{"compound": "the gas-phase dissociation SiCl2(PH3)⁻ (in loosely held pieces) → SiCl2⁻ + PH3", "method": "ωB97M-V//ωB97X-D3(BJ)", "remark": "not checked against measurements", "dissociation energy D_0 [eV]": 0.16}
{"compound": "gas-phase dissociation Fe(acac)2⁻ → Fe(acac) + acac⁻", "system": "acac: acetylacetonato", "method": "ωB97M-V//ωB97X-D3(BJ)", "remark": "not checked against measurements; spin-contaminated; a ground state's spin is unsure", "dissociation energy D_0 [eV]": 2.27}
{"compound": "gas-phase dissociation tBuCOOH⁺ → (CH3)3CCO2⁺ (as loosely held pieces) + H", "system": "parent molecule: pivalic acid", "method": "ωB97M-V//ωB97X-D3(BJ)", "remark": "not checked against measurements", "dissociation energy D_0 [eV]": 0.38}
{"compound": "bond cleavage in isolated PO2(OH)⁻ giving PO2⁻ + OH", "method": "ωB97M-V//ωB97X-D3(BJ)", "remark": "not checked against measurements", "dissociation energy D_0 [eV]": 2.41}